Calculated properties

HSE06 ΔSCF on r2SCAN+rVV10 geometries predicts that a C atom (bonded to 2 F and 2 C; one of 4 alike) of intact adsorbed octafluorocyclobutane on (-111)-oriented monoclinic HfO2 after surface hydroxylation (2.3 × 10¹⁴ terminal and 2.3 × 10¹⁴ bridging OH groups/cm²) (adsorbate coverage of 0.76 per nm²) (remark: its lab check passed, but had no case like this) has a core-level C 1s binding energy (from the vacuum level of the adsorbate-free surface, calibrated to one measured line) of 296.89 eV.
r2SCAN ΔSCF on r2SCAN+rVV10 geometries gives a C atom (in C4H9AlO; bonded to H, O and 2 C) of the adsorbed product of the step O-AlMe(OiPr)* + H → O-Al(OiPr)(CH2)* + H2 (earlier: AlMe2(OiPr) monomer binds at O-H and loses Me as CH4) on α-cristobalite SiO2(101) with 4.9 single silanols per nm² (coverage 0.61 per nm²) (remark: its lab check passed, but had no case like this; the product may have lower forms) a core-level C 1s binding energy (from the vacuum level of the adsorbate-free surface, calibrated to one measured line) of 291.75 eV.
PBEsol ΔSCF on r2SCAN+rVV10 geometries gives a C atom (in CH3O; bonded to 3 H and O) of reacted HCHO (turned into CH3O (with H from the slab, on Ru)) on Ru(0001) slab with H adatoms in threefold fcc sites at full monolayer coverage (adsorbate coverage of 0.99 per nm²) (remark: other products may be lower) a core-level C 1s binding energy (from the Fermi level, calibrated to one measured line) of 285.95 eV.
PBEsol ΔSCF on r2SCAN+rVV10 geometries gives a C atom (in C5H2F6O2; bonded to H and 2 C) of reacted hexafluoroacetylacetone (enol) (inserted into a surface Si-Si bond) on Si(100)(2×1) with 0.5 ML OH and 0.5 ML H paired on each dimer, with OH confined to one side of the row (adsorbate coverage of 0.85 per nm²) (remark: its lab check passed, but had no case like this; other products may be lower) a core-level C 1s binding energy (from the vacuum level of the adsorbate-free surface, calibrated to one measured line) of 289.38 eV.